Calculated properties

Calculations on the aqueous cleavage of the Ge-Si bond of GeH(GeH3)2-SiH3 (a cluster model of SiGe) by F⁻ (3 further explicit waters, etchant at 1 mol/L, direct path with no adduct) with ωB97M-V/SMD//B3LYP-D4 (remark: this method missed its lab check) yield an electronic complexation energy (reactant complex minus separated reactants) of -25.1 kJ mol⁻¹, an electronic energy of the first intermediate relative to the separated reactants (with the bond broken and a new group on the center) of 107.1 kJ/mol, an electronic energy change from the isolated reactants to the second intermediate (bond cleaved, center bearing a new group) of 105.1 kJ mol⁻¹, an electronic energy of TS3 (H transfer) relative to the separated reactants of 127.8 kJ mol⁻¹ and an electronic energy of the post-reaction complex with respect to the separated reactants of 8.4 kJ mol⁻¹.
Calculations on the aqueous cleavage of the In-O bond of [In(OH)3-OSi(OH)3]⁻ (a cluster model of a silicate of In) by H3PO4 (3 further explicit waters, etchant at 1 mol/L, a path on which the metal first binds the new group) with ωB97M-V/SMD//B3LYP-D4 (remark: this method missed its lab check; includes the metal's uptake of water; the metal may hold too few waters; forms with a further bridge, which can be much lower, were left out) yield an electronic complexation energy (reactant complex minus separated reactants) of -141.9 kJ mol⁻¹, an electronic energy of INT1 (scissile bond intact, new group other than water bound to the metal) relative to the isolated reactants of -165.2 kJ mol⁻¹, a TS2 electronic energy (H transfer, vs. free reactants) of -131.4 kJ mol⁻¹, a relative electronic energy of intermediate 2 with the bond uncleaved and a new ligand other than water at the metal center (separated reactants = 0) of -140.4 kJ mol⁻¹, an electronic energy of TS3 (In-O bond cleavage) relative to the separated reactants of -122.5 kJ mol⁻¹ and an electronic energy of the post-reaction complex with respect to the separated reactants of -136.9 kJ mol⁻¹.
Calculations on the aqueous cleavage of the As-O bond of As(OH)2-OAs(OH)2 (a cluster model of the native oxide of a III-V compound of As) by HCl (explicit solvation by 3 extra waters, 1 molar etchant in preassociated form, direct channel, not via an adduct) with ωB97M-V/SMD//B3LYP-D4 (remark: this method missed its lab check) yield an electronic complexation energy (reactant complex minus separated reactants) of -52.3 kJ mol⁻¹, an electronic energy of the transition state relative to the separated reactants (As-Cl forms, As-O breaks and H transfer) of 10.0 kJ/mol and an electronic energy of the post-reaction complex with respect to the separated reactants of -40.7 kJ mol⁻¹.
With ωB97M-V/SMD//B3LYP-D4, we obtain for the aqueous cleavage of the Si-N bond of Si(OSi(OH)3)(OH)2-NHSiH3 (a cluster model of nitride with silica on it) by OH⁻ (3 added explicit waters, c(etchant) = 1 mol/L, along the associative path) (remark: this method missed its lab check) an electronic complexation energy (reactant complex minus separated reactants) of -109.9 kJ mol⁻¹, an electronic energy of the first transition structure (Si–O formation accompanied by H transfer) measured from the reactants at infinite separation of -70.4 kJ mol⁻¹, an electronic energy of intermediate 1 (adduct) referenced to the infinitely separated reactants of -96.3 kJ mol⁻¹, a TS2 electronic energy (H transfer, vs. free reactants) of -62.6 kJ mol⁻¹, a ΔE_elec of INT2 (adduct) vs. separated reactants of -100.4 kJ mol⁻¹ and an electronic energy of TS3 (Si-N bond cleavage) relative to the separated reactants of -98.5 kJ mol⁻¹.
With ωB97M-V/SMD//B3LYP-D4, we obtain for the aqueous cleavage of the Si-N bond of Si(NH2)2-NH in the ring Si(NH2)2NH(SiH2NH) (a cluster model of silicon nitride) by HF with H3O⁺ (3 additional explicit water molecules, 1 M preassociated etchant, associative pathway) (remark: this method missed its lab check) an electronic complexation energy (reactant complex minus separated reactants) of -94.5 kJ mol⁻¹, an electronic energy of the first transition structure (Si–F formation accompanied by H transfer) measured from the reactants at infinite separation of -88.1 kJ mol⁻¹, an electronic energy of intermediate 1 (adduct) referenced to the infinitely separated reactants of -141.3 kJ mol⁻¹, a TS2 electronic energy (H transfer, vs. free reactants) of -140.8 kJ mol⁻¹, a ΔE_elec of INT2 (adduct) vs. separated reactants of -210.1 kJ mol⁻¹ and an electronic energy of TS3 (Si-N bond cleavage) relative to the separated reactants of -200.6 kJ mol⁻¹.
Calculations on the Ti-O cleavage reaction in the wet etch of Ti silicate by aqueous HF2⁻ (model cluster Ti(OH)3-OSi(OH)3) (1 M etchant, 3 more waters treated explicitly, bond from the metal to the incoming group forms first) with ωB97M-V/SMD//B3LYP-D4 (remark: this method missed its lab check; includes the metal's uptake of water; the metal may hold too few waters; forms with a further bridge, which can be much lower, were left out) yield an electronic complexation energy (reactant complex minus separated reactants) of -82.2 kJ mol⁻¹, a relative electronic energy of TS1 (Ti–F bond forming, separated reactants = 0) of -70.7 kJ mol⁻¹, an electronic energy of INT1 (scissile bond intact, new group other than water bound to the metal) relative to the isolated reactants of -121.9 kJ mol⁻¹, a second-transition-state electronic energy ΔE measured from the isolated reactants (Ti–F bond making) of -102.9 kJ mol⁻¹, a relative electronic energy of intermediate 2 with the bond uncleaved and a new ligand other than water at the metal center (separated reactants = 0) of -152.6 kJ mol⁻¹ and an E(TS3) − E(separated reactants) for the step with 2 H transfers of -88.8 kJ mol⁻¹.
Calculations on Al–O bond cleavage in Al(OH)2(H2O)-OAl(OH)2(H2O) (a cluster model of Al2O3) by HCl in aqueous solution (with 3 extra waters treated explicitly, 1 mol L⁻¹ preassembled etchant, metal first coordinates the incoming group) with ωB97M-V/SMD//B3LYP-D4 (remark: this method missed its lab check; includes the metal's uptake of water; the metal may hold too few waters; forms with a further bridge, which can be much lower, were left out) yield an electronic complexation energy (reactant complex minus separated reactants) of -135.5 kJ mol⁻¹, a relative electronic energy of TS1 (Al–Cl bond forming, separated reactants = 0) of -79.3 kJ mol⁻¹, a reaction intermediate electronic energy (bond not yet cleaved, incoming non-water group coordinated to the metal, zero at infinitely separated reactants) of -120.5 kJ mol⁻¹, a ΔE_elec of the Al–O bond-breaking transition state TS2 vs. separated reactants of -72.3 kJ mol⁻¹ and an electronic energy of the post-reaction complex with respect to the separated reactants of -85.7 kJ mol⁻¹.
With ωB97M-V/SMD//B3LYP-D4, we obtain for aqueous Si–N bond cleavage in Si(NH2)2F-NH2 (Si3N4 cluster model) by H2O with the assistance of H3PO4 (3 added explicit waters, c(etchant) = 1 mol/L, along the associative path) (remark: this method missed its lab check) an electronic complexation energy (reactant complex minus separated reactants) of -62.6 kJ mol⁻¹, a relative electronic energy of TS1 (Si–O bond forming, separated reactants = 0) of -45.6 kJ mol⁻¹, an electronic energy of intermediate 1 (adduct) referenced to the infinitely separated reactants of -92.5 kJ mol⁻¹, a ΔE_elec of INT2 (adduct) vs. separated reactants of -81.3 kJ mol⁻¹, a second-step (2 H transfers) transition-state electronic energy relative to the reactants at infinite separation of -67.9 kJ mol⁻¹ and a ΔE_elec of the adduct intermediate Int3 vs. separated reactants of -156.1 kJ mol⁻¹.
Calculations on the aqueous cleavage of the Si-N bond of Si(OSi(OH)3)(OH)2-NHSiH3 (a cluster model of nitride with silica on it) by F⁻ (3 further explicit waters, etchant at 1 mol/L, associative path) with ωB97M-V/SMD//B3LYP-D4 (remark: this method missed its lab check) yield an electronic complexation energy (reactant complex minus separated reactants) of -80.8 kJ mol⁻¹, a relative electronic energy of TS1 (Si–F bond forming, separated reactants = 0) of -62.6 kJ mol⁻¹, an electronic energy of intermediate 1 (adduct) referenced to the infinitely separated reactants of -80.4 kJ mol⁻¹, a second-step (2 H transfers) transition-state electronic energy relative to the reactants at infinite separation of -32.9 kJ mol⁻¹, a ΔE_elec of INT2 (adduct) vs. separated reactants of -71.1 kJ mol⁻¹ and an electronic energy of TS3 (Si-N bond cleavage) relative to the separated reactants of -59.0 kJ mol⁻¹.
Calculations on aqueous H2O2 oxidation of the Ge–H bond in the SiGe model cluster Ge(SiH3)(OH)2–H (one-step oxidation, [etchant] = 1 M, 3 extra explicit H2O) with ωB97M-V/SMD//B3LYP-D4 (remark: this method missed its lab check) yield an electronic complexation energy (reactant complex minus separated reactants) of -43.8 kJ mol⁻¹ and an electronic energy of the post-reaction complex with respect to the separated reactants of -430.9 kJ mol⁻¹.
With ωB97M-V/SMD//B3LYP-D4, we obtain for HF attack on cyclic Si(OH)2O(SiH2O) (a molecular model of strained SiO2) in aqueous solution with cleavage of the Si–O bond at Si(OH)2-O (3 added explicit waters, c(etchant) = 1 mol/L, along the associative path) (remark: this method missed its lab check) an electronic complexation energy (reactant complex minus separated reactants) of -38.2 kJ mol⁻¹, a relative electronic energy of TS1 (Si–F bond forming, separated reactants = 0) of -25.4 kJ mol⁻¹, a ΔEel(separated reactants → intermediate adduct) of -86.2 kJ mol⁻¹, an electronic energy of the second transition state (Si–O bond breaking with hydrogen transfer) with respect to the isolated reactants of -77.3 kJ mol⁻¹ and an electronic energy of the post-reaction complex with respect to the separated reactants of -157.8 kJ mol⁻¹.
Calculations on Ga–As bond cleavage in GaCl2(H2O)-AsH2 (a cluster model of GaAs) by HCl in aqueous solution (with 3 extra waters treated explicitly, 1 mol L⁻¹ preassembled etchant, metal first coordinates the incoming group) with ωB97M-V/SMD//B3LYP-D4 (remark: this method missed its lab check; includes the metal's uptake of water; the metal may hold too few waters) yield an electronic complexation energy (reactant complex minus separated reactants) of -48.0 kJ mol⁻¹, a relative electronic energy of TS1 (Ga–Cl bond forming, separated reactants = 0) of -20.1 kJ mol⁻¹, an electronic energy of INT1 (scissile bond intact, new group other than water bound to the metal) relative to the isolated reactants of -67.2 kJ mol⁻¹, a TS2 electronic energy (H transfer, vs. free reactants) of -12.6 kJ mol⁻¹, a relative electronic energy of intermediate 2 with the bond uncleaved and a new ligand other than water at the metal center (separated reactants = 0) of -45.1 kJ mol⁻¹ and an electronic energy of TS3 (Ga-As bond cleavage) relative to the separated reactants of -48.5 kJ mol⁻¹.